DFT results

Hf4Ta2Nb2SiGe3 (C2) by OFR2 (remark: doubtful: it includes the strain energy of another functional's geometry) → energy of mixing from Hf2TaNbGe2 and Hf2TaNbSi2 in the Immm structure -0.43 meV/atom
ordered HfTa0.5Nb0.5Si0.5Ge0.5 (C2/c, No. 15) by OFR2 (remark: doubtful: it includes the strain energy of another functional's geometry) → energy of mixing from Hf2TaNbGe2 and Hf2TaNbSi2 in the Immm structure 0.187 meV/atom